Simulation summary

[ωB97M-V/SMD//B3LYP-D4 with 12 explicit outer waters and a learned potential's vibrations] aqueous conversion of [Ce(C2O4)2(OH)(H2O)4]²⁻ (capped square antiprismatic, doublet, ligand bound by 4 carboxyl O) to [Ce(C2O4)2(OH)(H2O)2]²⁻ (capped trigonal prismatic, doublet, ligand bound by 4 carboxyl O), balanced by liquid water; ligand, in any protonation state: oxalate (remark: not checked against measurements; unsure by about 10 kJ/mol): standard Gibbs free energy change at 25 °C = 29.0 kJ/mol
[PBE0-D3(BJ)/SMD//B3LYP-D4 with no outer waters] aqueous conversion of [Sr(C4H5O6)(H2O)7]⁺ (dodecahedral, singlet, ligand bound by 1 carboxyl O, protonated at alcohol O ×2 and carboxyl O) to [Sr(C4H5O6)(H2O)5]⁺ (dodecahedral, singlet, ligand bound by 2 alcohol OH and 1 carboxyl O, protonated at carboxyl O and coordinated alcohol O ×2), balanced by liquid water; ligand, in any protonation state: L-tartrate (remark: not checked against measurements): standard Gibbs free energy change at 25 °C = 9.2 kJ/mol
[LC-ωPBE-D3(BJ)/SMD//B3LYP-D4 with no outer waters] aqueous conversion of [Ce(O2)(H2O)7]²⁺ (distorted tricapped trigonal prismatic, singlet, ligand bound by 2 O) to [Ce(O2)(H2O)5]²⁺ (pentagonal bipyramidal, singlet, ligand bound by 2 O), balanced by liquid water; ligand, in any protonation state: peroxide (remark: not checked against measurements): standard Gibbs free energy change at 25 °C = -4.4 kJ/mol
[ωB97M-V/SMD//B3LYP-D4 with no outer waters] aqueous conversion of [Bi(NO3)(OH)(H2O)5]⁺ (distorted pentagonal bipyramidal, singlet, ligand bound by 1 O) to [Bi(NO3)(OH)(H2O)3]⁺ (square pyramidal, singlet, ligand bound by 1 O), balanced by liquid water; ligand, in any protonation state: nitrate (remark: not checked against measurements): standard Gibbs free energy change at 25 °C = -7.5 kJ/mol
[r2SCAN-D4/SMD//B3LYP-D4 with no outer waters] aqueous conversion of [Ce(C2H6O2)(H2O)6]³⁺ (distorted square antiprismatic, doublet, ligand bound by 2 alcohol OH, protonated at coordinated alcohol O ×2) to [Ce(C2H6O2)(H2O)7]³⁺ (square antiprismatic, doublet, ligand bound by 1 alcohol OH, protonated at alcohol O and coordinated alcohol O), balanced by liquid water; ligand, in any protonation state: ethylene glycol (remark: not checked against measurements; Ce's f orbital was held fixed, which can move it by several kJ/mol): standard Gibbs free energy change at 25 °C = 8.9 kJ/mol
[ωB97M-V/SMD//B3LYP-D4 with no outer waters] aqueous conversion of [Ba(C6H5O7)(OH)(H2O)6]²⁻ (distorted bicapped square antiprismatic, singlet, ligand bound by 1 alcohol OH and 2 carboxyl O, protonated at coordinated alcohol O) to [Ba(C6H5O7)(OH)(H2O)5]²⁻ (dodecahedral, singlet, ligand bound by 2 carboxyl O, protonated at alcohol O), balanced by liquid water; ligand, in any protonation state: citrate (remark: not checked against measurements): standard Gibbs free energy change at 25 °C = 4.7 kJ/mol
[ωB97M-V/SMD//B3LYP-D4 with 12 explicit outer waters and a learned potential's vibrations] aqueous conversion of [Ba(C4H4O6)(OH)(H2O)5]⁻ (dodecahedral, singlet, ligand bound by 2 carboxyl O, protonated at alcohol O ×2) to [Ba(C4H4O6)(OH)(H2O)6]⁻ (capped square antiprismatic, singlet, ligand bound by 2 carboxyl O, protonated at alcohol O ×2), balanced by liquid water; ligand, in any protonation state: L-tartrate (remark: not checked against measurements; unsure by about 10 kJ/mol): standard Gibbs free energy change at 25 °C = 24.0 kJ/mol
[PBE0-D3(BJ)/SMD//B3LYP-D4 with no outer waters] aqueous conversion of [Ge(C2H4O2)(OH)(H2O)]⁺ (distorted trigonal pyramidal, singlet, ligand bound by 1 carboxyl O, protonated at carboxyl O) to [Ge(C2H3O2)(H2O)2]⁺ (trigonal pyramidal, singlet, ligand bound by 1 carboxyl O), balanced by liquid water; ligand, in any protonation state: acetate (remark: not checked against measurements): standard Gibbs free energy change at 25 °C = 11.4 kJ/mol
[PBE0-D3(BJ)/SMD//B3LYP-D4 with no outer waters] the aqueous conversion of [Fe(C2H8N2)2(H2O)2]²⁺ (octahedral, quintet, ligand bound by 4 amine N) to [Fe(C2H8N2)2(H2O)2]²⁺ (octahedral, singlet, ligand bound by 4 amine N), ligand, in any protonation state: ethylenediamine (remark: not checked against measurements): standard Gibbs free energy change at 25 °C = 97.6 kJ/mol
[r2SCAN-D4/SMD//B3LYP-D4 with no outer waters] aqueous conversion of [Ti(H2PO4)(OH)(H2O)4]⁺ (octahedral, doublet, ligand bound by 1 phosphoryl O, protonated at phosphoryl O ×2) to [Ti(H2PO4)(OH)(H2O)3]⁺ (square pyramidal, doublet, ligand bound by 1 phosphoryl O, protonated at phosphoryl O ×2), balanced by liquid water; ligand, in any protonation state: phosphate (remark: not checked against measurements): standard Gibbs free energy change at 25 °C = 15.8 kJ/mol
[PBE0-D3(BJ)/SMD//B3LYP-D4 with no outer waters] the aqueous conversion of [WF3(OH)3]²⁻ (octahedral, triplet) to [WOF3(OH)]²⁻ (square pyramidal, singlet), balanced by liquid water (remark: not checked against measurements): standard Gibbs free energy change at 25 °C = 62.0 kJ/mol
[r2SCAN-D4/SMD//B3LYP-D4 with no outer waters] aqueous conversion of [Cu(NH3)4(H2O)]³⁺ (square pyramidal, singlet) to [Cu(NH3)4(H2O)2]³⁺ (octahedral, triplet), liquid water as the balancing species (remark: not checked against measurements): standard Gibbs free energy change at 25 °C = 11.5 kJ/mol
[r2SCAN-D4/SMD//B3LYP-D4 with no outer waters] aqueous conversion of [TaO(C2H4NO2)(OH)4]²⁻ (distorted octahedral, singlet, ligand bound by 1 amine N) to [TaO2(C2H4NO2)(OH)2]²⁻ (octahedral, singlet, ligand bound by 1 amine N and 1 carboxyl O), balanced by liquid water; ligand, in any protonation state: glycinate (remark: not checked against measurements): standard Gibbs free energy change at 25 °C = 6.2 kJ/mol
[r2SCAN-D4/SMD//B3LYP-D4 with no outer waters] the aqueous conversion of [Pb(H3SiO4)(OH)(H2O)2] (seesaw, singlet, ligand bound by 1 O, protonated at O ×3) to [Pb(H2SiO4)(H2O)] (trigonal pyramidal, singlet, ligand bound by 2 O, protonated at O ×2), balanced by liquid water; ligand, in any protonation state: silicate (remark: not checked against measurements): standard Gibbs free energy change at 25 °C = 20.6 kJ/mol
[ωB97M-V/SMD//B3LYP-D4 with 12 explicit outer waters and a learned potential's vibrations] aqueous conversion of [Ce(C4H4O6)(OH)(H2O)4]⁺ (dodecahedral, singlet, ligand bound by 1 alcohol OH and 2 carboxyl O, protonated at alcohol O and coordinated alcohol O) to [Ce(C4H4O6)(OH)(H2O)5]⁺ (dodecahedral, singlet, ligand bound by 1 alcohol O and 1 carboxyl O, protonated at alcohol O and carboxyl O), balanced by liquid water; ligand, in any protonation state: L-tartrate (remark: not checked against measurements; unsure by about 10 kJ/mol): standard Gibbs free energy change at 25 °C = 22.0 kJ/mol
[ωB97M-V/SMD//B3LYP-D4 with no outer waters] aqueous conversion of [BiBr(H2O)7]²⁺ (dodecahedral, singlet) to [BiBr(H2O)6]²⁺ (pentagonal bipyramidal, singlet), liquid water as the balancing species (remark: not checked against measurements): standard Gibbs free energy change at 25 °C = 7.9 kJ/mol
[r2SCAN-D4/SMD//B3LYP-D4 with no outer waters] aqueous conversion of [Te(C3H3O4)(OH)3] (seesaw, singlet, ligand bound by 1 carboxyl O, protonated at carboxyl O) to [Te(C3H3O4)(OH)3(H2O)] (square pyramidal, singlet, ligand bound by 1 carboxyl O, protonated at carboxyl O), balanced by liquid water; ligand, in any protonation state: malonate (remark: not checked against measurements): standard Gibbs free energy change at 25 °C = 17.1 kJ/mol
[PBE0-D3(BJ)/SMD//B3LYP-D4 with no outer waters] aqueous conversion of [Pb(SO4)(OH)(H2O)]⁻ (distorted trigonal pyramidal, singlet, ligand bound by 1 sulfuryl O) to [Pb(SO4)(OH)]⁻ (trigonal pyramidal, singlet, ligand bound by 2 sulfuryl O), balanced by liquid water; ligand, in any protonation state: sulfate (remark: not checked against measurements): standard Gibbs free energy change at 25 °C = -2.3 kJ/mol
[ωB97M-V/SMD//B3LYP-D4 with no outer waters] aqueous conversion of [CrO2(C2O4)(H2O)] (distorted trigonal bipyramidal, singlet, ligand bound by 2 carboxyl O) to [CrO2(C2HO4)(OH)] (tetrahedral, singlet, ligand bound by 1 carboxyl O, protonated at carboxyl O), balanced by liquid water; ligand, in any protonation state: oxalate (remark: not checked against measurements): standard Gibbs free energy change at 25 °C = 0.4 kJ/mol
[r2SCAN-D4/SMD//B3LYP-D4 with no outer waters] aqueous conversion of [Cu(H2PO2)(H2O)2] (distorted T-shaped, singlet, ligand bound by 1 O) to [Cu(H2PO2)(H2O)] (linear, singlet, ligand bound by 1 O), balanced by liquid water; ligand, in any protonation state: hypophosphite (remark: not checked against measurements): standard Gibbs free energy change at 25 °C = 2.8 kJ/mol
[LC-ωPBE-D3(BJ)/SMD//B3LYP-D4 with no outer waters] the aqueous conversion of [Ce(C3H6NO3)(H2O)6]²⁺ (capped square antiprismatic, doublet, ligand bound by 1 alcohol OH, 1 amine N and 1 carboxyl O, protonated at coordinated alcohol O) to [Ce(C3H6NO3)(H2O)5]²⁺ (dodecahedral, doublet, ligand bound by 1 alcohol OH, 1 amine N and 1 carboxyl O, protonated at coordinated alcohol O), balanced by liquid water; ligand, in any protonation state: L-serinate (remark: not checked against measurements): standard Gibbs free energy change at 25 °C = -2.6 kJ/mol
[PBE0-D3(BJ)/SMD//B3LYP-D4 with no outer waters] aqueous conversion of [Cu(NH3)5(H2O)]³⁺ (octahedral, triplet) to [Cu(NH3)5(H2O)]³⁺ (octahedral, singlet) (remark: not checked against measurements): standard Gibbs free energy change at 25 °C = 11.6 kJ/mol
[ωB97M-V/SMD//B3LYP-D4 with no outer waters] aqueous conversion of [La(C6H5O2)(H2O)8]²⁺ (tricapped trigonal prismatic, singlet, ligand bound by 1 phenolic O, protonated at phenolic O) to [La(C6H5O2)(H2O)6]²⁺ (dodecahedral, singlet, ligand bound by 1 phenolic O and 1 phenolic OH, protonated at coordinated phenolic O), balanced by liquid water; ligand, in any protonation state: catecholate (remark: not checked against measurements): standard Gibbs free energy change at 25 °C = -21.5 kJ/mol
[r2SCAN-D4/SMD//B3LYP-D4 with no outer waters] aqueous conversion of [WO3(C6H5O)(OH)]²⁻ (distorted trigonal bipyramidal, singlet, ligand bound by 1 phenolic O) to [WO2(C6H5O)(OH)3]²⁻ (octahedral, singlet, ligand bound by 1 phenolic O), balanced by liquid water; ligand, in any protonation state: phenolate (remark: not checked against measurements): standard Gibbs free energy change at 25 °C = 17.4 kJ/mol